First-principles data

r²SCAN+DMFT at 600 K, paramagnetic, with an assumed rate for phonons predicts that Ruddlesden-Popper Ca3Ru2O7 has an electrical resistivity at 600 K from dynamical mean-field theory of 543 uOhm cm.

r²SCAN+DMFT at 600 K with a fixed double counting, paramagnetic, with an assumed rate for phonons predicts that Fe11Co5 (space group No. 123) has an electrical resistivity at 600 K from dynamical mean-field theory of 72 uOhm cm and a S (DMFT, 600 K) of -1.4 μV K⁻¹.

r²SCAN+DMFT at 600 K with a fixed double counting, paramagnetic, with an assumed rate for phonons gives D023 MnPd3 (space group No. 139) (remark: with mostly assumed scattering) an electrical resistivity at 600 K from dynamical mean-field theory of 59 uOhm cm and a S (DMFT, 600 K) of 6.7 μV K⁻¹.

r²SCAN+DMFT at 600 K, paramagnetic, with an assumed rate for phonons predicts that Ni6O7 (space group No. 148) (double counting: following, bands: r2scan, kelvin: 600) has an electrical resistivity at 600 K from dynamical mean-field theory of 267 uOhm cm.